{"compound": "hydroxylated monoclinic ZrO2(001) with 7.5 μ-OH per nm², after adsorbing 3.7 HF/nm²", "system": "reaction HF(g) → HF(surface, split or whole), 1.07 nm² cell", "method": "HSE06//r2SCAN+rVV10", "remark": "not checked against measurements", "mean ΔE_rxn from zero up to this coverage [eV]": -1.26, "mean energy change of the reaction on going from 1.9 nm⁻² to this coverage [eV]": -1.19}
{"compound": "wurtzite AlN", "space_group": "P63mc", "system": "S on N's site next to Zr on Al's site, charge -1, spin 1/2, about C1 symmetry, nucleus: Al with 4 N at 1.83 to 1.91 Å, 3.12 Å from the atom with the most spin", "method": "PBEsol on HSE06 geometries", "remark": "the ground state is unsure", "²⁷Al CQ [MHz]": -4.94, "Voronoi spin population of the atom [electrons]": 0.004}
{"compound": "HCOO adsorbed on the (10-15) surface of ruthenium precovered with 0.6 p-cymene per nm²", "system": "1.69 nm² cell, cymene: p-cymene", "method": "r2SCAN+rVV10//rev-vdW-DF2", "remark": "the same calculation in rev-vdW-DF2 missed its lab check on clean surfaces; the search may have missed a lower arrangement of the layer", "formation energy w.r.t. H2O(g) + CH4(g) + H2(g) [eV]": 0.18}
{"compound": "Co(tmeda)(CH3)Cl* + H* -> Co(tmeda)Cl* + CH4* on the (0001) surface of cobalt", "system": "tmeda: tetramethylethylenediamine", "method": "optB88-vdW//rev-vdW-DF2", "remark": "the same calculation in rev-vdW-DF2 missed its lab check; the barrier may be far too high, as the path may not begin at the reactant's lowest pose; only an estimate, as no saddle converged; further bonds break past the saddle", "ΔE‡ from the separately adsorbed reactants [eV]": 1.52}
{"compound": "hydroxylated rutile SnO2(110) with 4.7 terminal OH and 4.7 bridging OH per nm²", "system": "reaction O-H* + InCp → O-In* + CpH (first ligand exchange), 1.29 nm² cell", "method": "r2SCAN+rVV10", "remark": "sensitive to the slab's thickness", "In-O bond length of the newly formed bond in the product [Å]": 2.32}
{"compound": "freestanding ZrO2 membrane with (101) faces and 6 cation layers, derived from the tetragonal P42/nmc polymorph", "system": "indexed on a 3.6 × 3.6 × 5.2 Å cell, bare, doped with 1 Sn for Zr per 45 Å² cell, dopants in the middle layers", "method": "r2SCAN+rVV10", "remark": "not checked against measurements", "solution energy (taking up rutile SnO2 and giving off monoclinic ZrO2) [eV per Sn]": 0.444, "magnitude of the change in the vacuum-level step ΔE_vac due to doping [eV]": 0.02}
{"compound": "alpha-GaN", "system": "In_Ga–V_Ga complex, charge -1, spin 1, about Cs symmetry, nucleus: Ga with 4 N at 1.92 to 1.95 Å, 1.93 Å from the atom with the most spin, mean of 2 alike", "method": "r2SCAN on HSE06 geometries", "Voronoi spin population of the atom [electrons]": -0.004}
{"compound": "the gas-phase oxidative addition Ru(CH2CHCH2)2 + N2H4 → Ru(CH2CHCH2)2(NH2)2", "method": "ωB97X-D3(BJ)", "298 K reaction entropy at 1 bar [J/(mol K)]": -188.0, "ΣZPE(products) − ΣZPE(reactants) [kJ mol⁻¹]": 7.6}
{"compound": "tetragonal Al2 As1 Sb1", "space_group": "P-4m2", "system": "vanadium incorporated on the Al sublattice, an ordered alloy, in the growth that favours it most, with chemical potentials relative to the elements of -0.44 eV for V and -0.3 eV for Al", "method": "r2SCAN+rVV10 with HSE06 band edges", "remark": "not checked against measurements", "ΔEf(q = +2) with the Fermi energy at the VBM [eV]": 1.96, "ΔEf(q = 0) with the Fermi energy at the VBM [eV]": 1.30, "ΔEf(q = -1) with the Fermi energy at the VBM [eV]": 2.48, "defect formation enthalpy with the Fermi energy at midgap [eV]": 1.30}
{"compound": "amorphous In-Ga-Zn oxide (In:Ga:Zn = 4:1:1)", "system": "O atom (of a hydroxyl; neighbours Zn at 2.10 Å (which has 4 O), In at 2.25 Å (5 O), In at 2.28 Å (6 O); H at 0.973 Å; 0.97 Å from the defect) at interstitial H (charge -1; as a hydroxyl; nearest metals Zn at 2.3 Å, In at 2.6 Å, In at 2.6 Å, Zn at 2.9 Å and In at 3.0 Å)", "method": "r2SCAN", "remark": "such values missed their lab check; a learned potential made the glass; it may ionize in a larger cell; metals trap two of the electrons, and in HSE06 such forms are almost never as stable as charge +1", "¹⁷O QCC (C_Q) [MHz]": -6.28, "electric field gradient asymmetry parameter": 0.38}
{"compound": "aqueous [TaO(C6H8N3O2)(OH)2]", "system": "distorted octahedral, singlet, ligand bound by 1 amine N, 1 carboxyl O and 1 ring N, protonated at ring N; ligand, in any protonation state: L-histidinate", "method": "B3LYP-D4/C-PCM with no outer waters", "O–H bond length for the most positively charged H [Å]": 0.968, "zero-point vibrational energy (ZPVE) [kJ mol⁻¹]": 474.7, "coordination number of tantalum": 6}
{"compound": "F2 adsorbed on Si0.5Ge0.5(100), with OH on each dimer's Si and H on its Ge, on alternate sides of the row", "system": "coverage 0.82 per nm², reacted: split into 2 × F (on Si), 1 F-F bond opened", "method": "r2SCAN+rVV10", "remark": "one random arrangement of the alloy; some Bader basins are ill defined", "net Bader charge on the adsorbate's original atoms [e]": -1.76}
{"compound": "orthorhombic Al1 Cu3", "space_group": "Pmmn", "system": "self-supporting film (orientation (010), thickness 0.39 nm), with the a axis shorter than b, 3 atomic layers, both faces Al/Cu-terminated, 300 K, current along [100]", "method": "PBEsol on rescaled r2SCAN geometries", "remark": "not checked against measurements", "ballistic conductance per unit width G/W [G₀/nm]": 6.35, "specific ballistic conductance Gb/A [×10¹⁵ S/m²]": 1.28, "ratio of ballistic conductance per cross-sectional area to that of the bulk": 1.21, "conductivity ratio σ/σ_bulk assuming equal, constant relaxation times": 1.05}
{"compound": "unmodified platinum (111)", "system": "ordered monolayer of the thiol C11H24OS (R-SH → RS* + ½ H2, R = 11-hydroxyundecyl)", "method": "r2SCAN+rVV10 on rev-vdW-DF2 geometries", "remark": "this kind of calculation missed its lab check", "surface density that minimises the energy per adsorbed molecule (3.75, 4.28 and 5 compared) [molecules/nm²]": 3.75}
{"compound": "aqueous hydrolysis of the germanium model compound Ge(GeH3)(OH)2-GeH3 at the Ge-Ge bond", "system": "1 further explicit water, in pure water, an alternative to the lowest path found, direct path with no adduct", "method": "ωB97M-V/C-PCM//B3LYP-D4", "remark": "this method missed its lab check; ωB97M-V's barriers for Ge and SiGe are far above those from measured etch rates", "ΔG‡ at 25 °C (maximum rise in G from the reactants or any prior minimum) [kJ mol⁻¹]": 163.4}
{"compound": "bare cubic TaN(100), distorted", "system": "C atom (bonded to 3 H and C; one of 4 alike) of intact adsorbed Zr(NEtMe)4, coverage 0.65 per nm²", "method": "r2SCAN ΔSCF on r2SCAN+rVV10 geometries", "remark": "not checked against measurements; the thin slab distorts; the surface is metastable, as it has a lower form; the slab is probably too thin, so it may be 0.4 eV off; the hole is probably overscreened in this small cell; a charge-transfer final state, so the main line may lie higher", "core-level C 1s binding-energy shift (relative to C bonded to 3 H and C in gaseous Zr(NEtMe)4, after adding the adsorbate-free surface's work function) [eV]": -0.32, "final-state (screening) part of the C 1s shift (relative to C bonded to 3 H and C in gaseous Zr(NEtMe)4, after adding the adsorbate-free surface's work function) [eV]": -1.25}
{"compound": "reaction SiH2I2* → SiHI2* + H* on Si-terminated PtSi(011) (axes b < a < c) precovered with 3.8 CH2CHCH2 per nm²", "system": "1.58 nm² cell", "method": "harmonic transition-state theory on RPBE//rev-vdW-DF2", "remark": "the barrier may be too high, as the path starts above the reactants' lowest state; the layer rearranges into a higher form than its reference, and a lower one may exist", "300 °C reverse rate constant per site at unit coverages, log10(k/s⁻¹)": -3.5, "log10 of the reactive uptake coefficient at 300 °C, excluding site blocking by the layer": -19.1}
{"compound": "amorphous oxide of In and Ga in the atomic ratio 3:1", "system": "O atom (neighbours Ga at 1.86 Å (which has 4 O), Ga at 2.09 Å (6 O), In at 2.19 Å (6 O), In at 2.40 Å (6 O)), defect-free, quenched sample 6, rearranged to a lower form, 1 eV broadening, energy scale calibrated to ZnO's measured peak", "method": "LAK with a full core hole on r2SCAN geometries", "remark": "such values missed their lab check; a learned potential made the glass", "leading-edge position of the O K-edge XAS at σ_abs = 0.25 Mb [eV]": 531.86, "absorption-weighted mean photon energy ⟨E⟩ at the O K edge from 528 to 548 eV [eV]": 538.62, "photon energy of the 1st of 6 absorption maxima at the oxygen K edge [eV]": 533.4, "absorption peak position E_peak at the O K edge (peak 2 of 6) [eV]": 535.1, "oxygen K-edge NEXAFS peak position (3rd peak out of 6) [eV]": 537.1, "position of the 4th of 6 absorption peaks at the O K edge [eV]": 539.3}
{"compound": "the gas-phase ion-pair formation e⁻ + Ru(NH2)(hfac)(CO)2 → Ru(NH2)(CO)2⁺ + hfac⁻ + e⁻", "system": "hfac: hexafluoroacetylacetonato", "method": "PBE0-D3(BJ)//ωB97X-D3(BJ)", "remark": "not checked against measurements; a ground state's spin is unsure", "reaction threshold energy from thermochemistry at 0 K [eV]": 7.55}
{"compound": "Si-Si bond of SiH-Si at a corner of an H-terminated ten-atom silicon cluster (a (111) surface model), oxidized by the ClO⁻ anion in water", "system": "3 further explicit waters, etchant at 1 mol/L, multistep oxidation", "method": "ωB97M-V/SMD//B3LYP-D4", "remark": "this method missed its lab check", "reactant complex (RC) electronic energy relative to infinitely separated reactants [kJ mol⁻¹]": -28.6, "ΔE_elec of TS1 (Si-O formation) vs. separated reactants [kJ mol⁻¹]": -24.1, "electronic energy of the intermediate relative to separated reactants, bond intact [kJ mol⁻¹]": -28.5, "electronic energy of the second transition state relative to the separated reactants (Si-O forms, Si-Si breaks and O-Cl breaks) [kJ/mol]": -3.5, "product complex (PC) electronic energy relative to infinitely separated reactants [kJ mol⁻¹]": -486.3}
{"compound": "extra Mn atom in organosilicate glass (SiCOH) with one methyl group to each Si", "system": "mean over cells' lowest sites", "method": "r2SCAN+rVV10 on r2SCAN geometries", "remark": "not checked against measurements; the glass is a bond-switching model", "(2+/+) CTL above the VBM [eV]": 2.45, "(+/0) CTL above the VBM [eV]": 2.85}
{"compound": "cubic Al1 Ni1", "space_group": "Pm-3m", "system": "random distribution of B on the Al sublattice, 11.8 per 100 lattice sites, or 24% of the Al sites", "method": "r2SCAN on PBEsol geometries", "remark": "the lattice partly rebuilt itself on relaxing; not fully relaxed", "electronic density of states at the Fermi energy, N(EF) [states/(eV atom)]": 0.34}
{"compound": "the reaction Al(CH3)2Cl* → Al(CH3)2* + Cl* on Al-terminated RuAl(100) precovered with 14.9 Al per nm²", "system": "1.07 nm² cell", "method": "rev-vdW-DF2", "remark": "this method missed its lab check on clean surfaces' barriers; the layer is metastable", "activation energy from the adsorbed reactant [eV]": 0.28, "ETS relative to the gas-phase reactant [eV]": -0.92, "change in apparent activation energy relative to the clean surface, both measured from the gas phase [eV]": 0.32}
{"compound": "amorphous In-Ga-Zn-O (In:Ga:Zn = 2:1:2)", "system": "O atom (bonded to 1 In, 1 Ga and 1 Zn at 1.80 to 2.05 Å), defect-free, quenched sample 7", "method": "HSE06 on r2SCAN geometries", "remark": "such values missed their lab check; a learned potential made the glass", "¹⁷O QCC (C_Q) [MHz]": 5.09}